a-Al$_2$O$_3$-coated a-SiO$_2$, O atom (bonded to 3 Al at 1.78 to 1.80 Å; 2.3 Å from the defect's centre; 2.8 Å into the amorphous Al2O3 from the interface) at an O vacancy (charge +1; spin moment 1 μB; 2.6 Å into the amorphous Al2O3 from the interface) in a stack by PBEsol ΔSCF on HSE06 geometries (remark: atoms' shifts narrowly missed their lab check; one small model of the interface; the mean of any spin-split line; not converged with the cell's size) -> O 1s BE shift (reference: mean peak position inside the amorphous Al$_2$O$_3$, defect absent) 1.25 eV
amorphous In-Ga oxide (In:Ga = 1:5), In atom (bonded to 6 O; 3.79 Å from the defect) at an O vacancy holding two H (charge 0; as two H on metals; the missing O was bonded to 1 In and 2 Ga; nearest metals Ga at 1.6 Å, Ga at 2.1 Å, In at 2.4 Å, Ga at 3.2 Å and Ga at 3.6 Å) by LAK on r²SCAN geometries (remark: such values missed their lab check, which had only other elements; a learned potential made the glass) -> quadrupole coupling constant C_Q of ¹¹⁵In -208 MHz